| Formula | Symmetry | Theory | Remark | Energy relative to the composition-weighted average of CoPdNi4 and MnPdNi4 in their C2/m forms [meV atom⁻¹] |
|---|---|---|---|---|
| MnCoPd2Ni8 | P-1, no. 2 | BEEF-vdW | doubtful: it includes the strain energy of another functional's geometry | -3.958 |